{"compound": "PdAg5", "space_group": "Cmmm", "method": "r2SCAN-L", "density of states within about 0.2 eV of the Fermi level [states/eV per atom]": 0.260}
{"compound": "LaRhGeO", "space_group": "P4/nmm", "system": "(100) slab, 4.1 Å thick film", "method": "DFT (PBEsol)", "remark": "doubtful: the k-mesh, or the interpolation on it, may be too coarse", "density of states within about 0.2 eV of the Fermi level [states/eV per atom]": 0.140}